First-principles data

* NiFe3 (Fm-3m), (311)-oriented surface: DFT-r2SCAN specific surface energy 2.62 J m⁻²
* TiNb4MoAlSn (Pmm2): DFT-r2SCAN density 7.85 g/cm³, decomposition energy ΔEd (compound minus competing phases) 76 meV atom⁻¹, atomisation energy per atom 5.58 eV atom⁻¹, density of states at the Fermi energy 1.09 per eV per atom
* A15 GaNb3: DFT-r2SCAN density 8.40 g/cm³, atomisation energy per atom 5.77 eV atom⁻¹, density of states at the Fermi energy 1.545 per eV per atom
* BeHg2Te3 (Cc): DFT-r2SCAN density 7.22 g/cm³, decomposition energy ΔEd (compound minus competing phases) 23 meV atom⁻¹, atomisation energy per atom 2.19 eV atom⁻¹
* HfMgS3 (R3c): DFT-r2SCAN shear modulus 43 GPa, E 111 GPa
* Zn2TiLi (Fm-3m), (211)-oriented surface: DFT-PBEsol work function Φ 3.75 eV
* GeSi4C5 (I-4m2): DFT-HSE06 net spin moment 0.00 μB/atom
* GaZnLi2 (F-43m): r2SCAN, for the best-conducting or the mean polarisation Epl of the lowest plasmon mode (best-conducting or average polarization) 2.29 eV
* In2P3N7 (P-42_1m): DFT-HSE06 computed bandgap 2.92 eV
* BiPd4Te7 (R3): linear response in r2SCAN electron-phonon coupling strength 0.77
* LiAuGa2Te4 (I-42m): r2SCAN+rVV10 compression modulus 43 GPa
* CsTlBa2V2O8 (P21): DFT-r2SCAN compression modulus 51 GPa
* PdB5P7O26 (P2): DFT-HSE06 computed bandgap 3.47 eV
* GaIn8Ag3 (P422), wavelength: 633, thickness: 10: PBEsol, from the optical spectrum intraband plasma energy ħω_p 6.79 eV
* LiNa3K4Si8 (P2_1/c): DFT-r2SCAN net spin moment 0.00 μB/atom
* TcPaGe (P-62m): DFT-r2SCAN density 11.70 g/cm³, decomposition energy ΔEd (compound minus competing phases) 87 meV atom⁻¹, atomisation energy per atom 5.99 eV atom⁻¹, density of states at the Fermi energy 0.69 per eV per atom
* BeB2Se4 (I-4): r2SCAN+rVV10 ΔEf -0.38 eV atom⁻¹
* YMnAsO6 (P312): a learned potential, quasi-harmonic to first order, on a structure that the potential relaxed and DFT didn't αL (directional avg., 300 K, ML potential) 2.5 ×10⁻⁶ K⁻¹, mean linear thermal expansion coefficient from 300 to 1000 K predicted by a machine-learning potential 3.8 ×10⁻⁶ K⁻¹, average Grüneisen parameter at 300 K from a machine-learning potential 0.51, MLIP-predicted isochoric thermal pressure coefficient at 300 K 1.32 MPa/K, MLIP-predicted coefficient of thermal expansion αa at 300 K 1.8 ×10⁻⁶ K⁻¹, b-axis CTE at 300 K (ML potential) 1.8 ×10⁻⁶ K⁻¹
* Ti6ZrN7 (R-3): DFT-r2SCAN computed bandgap 0.00 eV
* AgRbCs2 (P2_1/m), (101)-oriented surface: DFT-r2SCAN work function Φ 1.78 eV
* ScTiCN (P4/mmm): DFT-r2SCAN density 4.59 g/cm³, decomposition energy ΔEd (compound minus competing phases) 103 meV atom⁻¹, atomisation energy per atom 6.76 eV atom⁻¹, density of states at the Fermi energy 0.07 per eV per atom
* WBi6O12 (R-3), temperature: 300: r2SCAN+rVV10 r2SCAN-BTE phonon thermal conductivity at 300 K, maximised over all directions 2.49 W/m-K, isotope-pure κph at T = 300 K, averaged over directions (BTE, r2SCAN) 1.96 W/m-K, τ_4ph⁻¹/τ_tot⁻¹ for heat-carrying modes (r2SCAN-BTE, T = 300 K) 13.1 %, cutoff MFP giving half of the total lattice thermal conductivity at 300 K by the BTE with the r2SCAN meta-GGA 14.3 nm, lattice thermal conductivity along the a axis at 300 K from the Boltzmann transport equation with r2SCAN 1.69 W/m-K, lattice contribution to the thermal conductivity along b at 300 K (Boltzmann transport, r2SCAN meta-GGA) 1.69 W/m-K
* Bi13O20 (I23): r2SCAN, with HSE06's ε∞ Reststrahlen band width (Re ε < 0) within 30–330 cm⁻¹ 131 cm⁻¹
* Al5La9S21 (R3): r2SCAN, of the electrons alone, at long wavelengths birefringence 0.044, refr. index 2.464
* BaSbO3 (Fm-3m), gap: G0W0: derived from HSE06, and from the Bethe-Salpeter equation (on r2SCAN's bands, from G0W0's gap), with any spin-orbit correction optical gap (first bright exciton, SOC-corrected) 2.79 eV
* CrMg7S8 (I4/mmm): DFT-r2SCAN ΔEf -1.56 eV atom⁻¹
* LiK2AsO4 (P2_1/c): DFT-PBEsol V/N 15.7 Å^3/atom
* Zr4N5 (I4/m): DFT-r2SCAN density 6.15 g/cm³, decomposition energy ΔEd (compound minus competing phases) 56 meV atom⁻¹, atomisation energy per atom 6.97 eV atom⁻¹, density of states at the Fermi energy 0.19 per eV per atom
* Tl6CdCs6Ge6 (R-3), (10-11)-oriented surface: DFT-PBEsol ionization potential (IP) 2.54 eV
* LiSc2Au (F-43m): DFT-r2SCAN computed bandgap 0.23 eV
* orthorhombic CuSrO2: r2SCAN+U highest magnetic moment on any atom 0.58 μB, saturation magnetization 0.00 T, energy of the lowest non-ferromagnetic order relative to the ferromagnetic state -158 meV per magnetic atom
* MoLi4O5 (C2/c): r2SCAN+U compression modulus 98 GPa